With B2GP-PLYP-D3(BJ)//ωB97X-D3(BJ), we obtain for the gas-phase dissociative electron attachment e⁻ + InH3(NHMe2) → InH2(NHMe2)⁻ (as loosely held pieces) + H (remark: not checked against measurements) a thermochemical threshold energy at 0 K of 2.25 eV.
With HSE06 on r²SCAN geometries, we obtain for an O atom (bonded to 3 In and 1 Zn; 3.00 Å from the defect) at an O vacancy holding one H (charge +1; as H on metal; the missing O was bonded to 3 In; nearest metals In at 2.0 Å, In at 2.0 Å, In at 2.2 Å, Ga at 3.5 Å and Zn at 3.7 Å) in amorphous phase of In-Ga-Zn-O with 3:1:2 cation stoichiometry (remark: such values missed their lab check; a learned potential made the glass; the sign means little, as η is near 1) a quadrupole coupling C_Q of ¹⁷O of 1.73 MHz.
Calculations on the gas-phase reaction ZrCp2Cl2 → ZrCp2Cl + Cl with a collision-limit estimate on ωB97M(2)//PBE0-D3(BJ) (remark: not checked against measurements) yield a log10 of an upper bound on the high-pressure rate constant in s⁻¹ (200 °C) of -29.9, a log10 of an upper bound on the high-pressure rate constant in s⁻¹ (300 °C) of -21.7 and a log10 of an upper bound on the high-pressure rate constant in s⁻¹ (400 °C) of -15.9.
With PBEsol on rescaled r²SCAN geometries, we obtain for a free-standing 0.47 nm diameter [010] nanowire of RhSi (Pnma) (4 atoms per repeat, as Rh2Si2, 300 K, current along the wire) (remark: not checked against measurements; very sensitive to the Fermi level) a ballistic conductance of 1.86 G₀, a ballistic conductance per cross-sectional area of 0.820 ×10¹⁵ S/m², a ratio to the bulk's ballistic conductance per area of 2.15 and a ratio to the bulk's conductivity (at the same constant relaxation time) of 2.11.
With scalar-relativistic r²SCAN, we obtain for the Tl + Bi system (two neutral atoms in free space) (spin treatment: unrestricted, state: lowest found) a net number of unpaired spins (0.5 Å apart) of 2, a net number of unpaired spins (0.6 Å apart) of 2, a net number of unpaired spins (0.7 Å apart) of 2, a net number of unpaired spins (0.8 Å apart) of 2, a net number of unpaired spins (0.9 Å apart) of 2 and a net number of unpaired spins (1 Å apart) of 0.00.
With r²SCAN, we obtain for substitutional F at the O site in a-InGaZnO with In:Ga:Zn = 4:1:1 (O site originally coordinated by four In atoms at 2.12, 2.15, 2.17 and 2.20 Å) (remark: a learned potential made the glass; not checked against measurements; one site in one model; in a larger cell the conduction band may take its electrons; includes a lasting rearrangement of the glass) a transition level below conduction band (+1/-1) of -1.28 eV.
Calculations on D03 LaMg3 (geometry optimized at the r²SCAN level) with HSE06 + Boltzmann transport with a constant mean free path (remark: the same calculation in r2SCAN missed its lab check) yield an ordinary weak-field Hall coefficient at 295 K (negative if electron-like) of -2.02 ×10⁻¹⁰ m³/C.
Calculations on the capture of a free electron by vapor-phase CF3COF with dissociation to CF3⁻ + FCO (parent molecule: trifluoroacetyl fluoride) with B2GP-PLYP-D3(BJ)//ωB97X-D3(BJ) (remark: not checked against measurements) yield a thermochemical threshold energy at 0 K of 2.05 eV.